- Ba4 Bi1 O1 P1 (I4mm): PBEsol E_f -1.50 eV atom⁻¹
- Ga1 Ge1 Na1 S4 (I-4): PBEsol E_f -0.71 eV atom⁻¹
- LiBa4AuC2O10 (I-42m): PBEsol E_f -2.18 eV atom⁻¹
- t-ZrO2, +3% uniaxial strain parallel to [100]: PET-MAD-S 1.6+D3(BJ) (machine-learned potential) E(ε) − E(0) 7.915 meV per atom, uniaxial stress (+ tensile, − compressive) 7.365 GPa
- Ag2 In1 Ta1 (F-43m): SCAN mean atomic volume 18.2 A^3/atom
- Bi3InS6 (R3m): vdW-DF-cx (remark: doubtful: it includes the strain energy of another functional's geometry) E_f -0.51 eV atom⁻¹
- As1 Pt1 (P-3m1): PET-OMat-S (machine-learned potential) (remark: without LO-TO splitting) highest phonon wavenumber at q = 0 (without LO–TO splitting) 235 cm⁻¹
- Ag1 Zn2 Zr1 (F-43m): MS-B86bl density of states N(E) averaged over approximately E_F ± 0.2 eV 0.361 states/eV per atom, average band velocity magnitude at E_F 6.496 10⁵ m/s
- rhombohedral LaAlO3, +1.2% uniaxial strain parallel to [1-100]: r²SCAN average lateral strain -0.280 %
- YSn2N3 (P-3m1): HSE06 G_Hill 40.53 GPa, Hill Young's modulus E_H 111.9 GPa, elastic constant C11 240.6 GPa, elastic constant C12 119.8 GPa, elastic constant C13 102.8 GPa, elastic constant C33 274.4 GPa
- wurtzite GaN (P63mc), +1.5% shear strain between [0001] and [1-100]: r²SCAN E(ε) − E(0) 0.772 meV per atom, shear stress σ_s 1.446 GPa
- Sc2 Zn1 Zr1 (P4/mmm): HSE06 theoretical energy band gap 0.00 eV
- Cd3 Te4 Zn1 (P3m1): LDA elastic constant C13 33.95 GPa, elastic constant C33 83.70 GPa, elastic constant C44 12.08 GPa, Poisson's ratio (Hill) 0.361, longitudinal sound velocity v_l (polycrystalline) 3.389 km s⁻¹, polycrystalline transverse sound velocity 1.578 km s⁻¹
- BaMgSbH (P3m1): PBEsol lowest zone-center optical phonon frequency (negative if imaginary) 89.00 cm⁻¹, average ε_∞ 9.530, directionally averaged long-wavelength refractive index 3.087
- Ca1 In1 Zn2 (Fm-3m): WC lowest zone-center optical phonon frequency (negative if imaginary) 113.2 cm⁻¹
- Cu2 Ge1 O6 Sn1 (Pmm2): LDA+U (remark: not the ground state) theoretical energy band gap 0.69 eV